Simulation summary

Calculations on BaSbO2Cl (Cmcm) with DFT-r2SCAN yield a Γ-point frequency of the computational cell's topmost phonon branch of 595.4 cm⁻¹.

Calculations on Y2SeSCl2 (Pmm2) with optPBE-vdW yield a Γ-point frequency of the computational cell's topmost phonon branch of 267.2 cm⁻¹ and a ΔE_mix vs. Pmmn YSCl and Pmmn YSeCl of 10.26 meV per atom.

With PET-MAD-S 1.6 (machine-learned potential), we obtain for CdBa2C3N6 (C2/m) a Γ-point frequency of the computational cell's topmost phonon branch of 1996 cm⁻¹.

With PET-MAD-S 1.6 (machine-learned potential), we obtain for potassium lutetium sulfide (P-3m1) a Γ-point frequency of the computational cell's topmost phonon branch of 287.1 cm⁻¹.

Calculations on SnCdNa2S4 (I-4) with DFT-PBEsol yield a Γ-point frequency of the computational cell's topmost phonon branch of 343.5 cm⁻¹.

Calculations on FrRbKNaOBr2 (Imm2) with DFT (LDA) yield a Γ-point frequency of the computational cell's topmost phonon branch of 347.7 cm⁻¹ and a ΔE_mix vs. I4mm FrRbK2OBr2 and I4mm FrRbNa2OBr2 of -4.262 meV per atom.

Calculations on Y6WO12 (R-3) with HISS yield a Γ-point frequency of the computational cell's topmost phonon branch of 847.0 cm⁻¹.

Calculations on In2Sn2IBr5 (Cm) with DFT-HSE06 yield a Γ-point frequency of the computational cell's topmost phonon branch of 172.6 cm⁻¹ and a ΔE_mix vs. C2/m InSnI3 and C2/m InSnBr3 of 1.530 meV per atom.

Calculations on HgCd3Te4 (Amm2) with PET-MAD-S 1.6 (machine-learned potential) yield a Γ-point frequency of the computational cell's topmost phonon branch of 151.0 cm⁻¹ and a ΔE_mix vs. P42/mnm CdTe and P42/mnm HgTe of 2.375 meV per atom.

With SG4, we obtain for Cd6Se3TeS2 (P31m) a Γ-point frequency of the computational cell's topmost phonon branch of 275.0 cm⁻¹ and a ΔE_mix vs. P3m1 Cd2SeTe and P3m1 Cd2SeS of -4.126 meV per atom.

Calculations on AlVTa (Imma) with MACE-MPA-0 (machine-learned potential) yield a Γ-point frequency of the computational cell's topmost phonon branch of 441.1 cm⁻¹.

With rVV10, we obtain for Tl4H4TeSe3 (P1) (remark: doubtful: the cell may not be fully relaxed) a Γ-point frequency of the computational cell's topmost phonon branch of 4233 cm⁻¹.

Calculations on Hf4Au4InGa3 (P-43m) with DFT-HSE06 yield a Γ-point frequency of the computational cell's topmost phonon branch of 193.0 cm⁻¹ and a ΔE_mix vs. F-43m HfAuIn and F-43m HfAuGa of 9.506 meV per atom.

With DFT (LDA), we obtain for Sn2Cs2Br4ClI (Amm2) a Γ-point frequency of the computational cell's topmost phonon branch of 171.6 cm⁻¹.

With DFT-r2SCAN, we obtain for GaIn3S4Te2 (Cm) a Γ-point frequency of the computational cell's topmost phonon branch of 357.2 cm⁻¹ and a ΔE_mix vs. I41md Ga2S2Te and I41md In2S2Te of 0.255 meV per atom.

Calculations on ZnMgGeO4 (Cmc21) with MACE-MPA-0+D3(BJ) (machine-learned potential) yield a Γ-point frequency of the computational cell's topmost phonon branch of 664.2 cm⁻¹.

Calculations on Lu2La2S4TeSe (C2) with DFT-r2SCAN yield a Γ-point frequency of the computational cell's topmost phonon branch of 324.9 cm⁻¹.

Calculations on SnCdBr4 (C2/m) with r2SCAN+rVV10 yield a Γ-point frequency of the computational cell's topmost phonon branch of 163.3 cm⁻¹.

With DFT-PBEsol, we obtain for SnGe7Si4 (P1) (remark: doubtful: it relaxed to a cell whose proportions differ from the given one's by over 8%) a Γ-point frequency of the computational cell's topmost phonon branch of 459.3 cm⁻¹ and a ΔE_mix vs. Imma Ge2Si and Imma Sn2Si of 10.68 meV per atom.

Calculations on SnNa2Cl4F2 (C2/m) with r2SCAN+D3(BJ)-ATM yield a Γ-point frequency of the computational cell's topmost phonon branch of 483.9 cm⁻¹.

With DFT-r2SCAN, we obtain for BiAg2NaBr3Cl3 (P1) a Γ-point frequency of the computational cell's topmost phonon branch of 229.0 cm⁻¹ and a ΔE_mix vs. R3 NaAg2BiBr6 and R3 NaAg2BiCl6 of 3.218 meV per atom.

With EAM (force field), we obtain for AlPt2Ni2 (C2/m) a Γ-point frequency of the computational cell's topmost phonon branch of 306.9 cm⁻¹ and a ΔE_mix vs. I4/m Ni4Al and I4/m Pt4Al of -96.70 meV per atom.

Calculations on Ag2ZnGeSe4 (I-42m) with DFT-r2SCAN yield a Γ-point frequency of the computational cell's topmost phonon branch of 271.3 cm⁻¹.

Calculations on selenium (Cmcm) with optB86b-vdW yield a Γ-point frequency of the computational cell's topmost phonon branch of 357.4 cm⁻¹.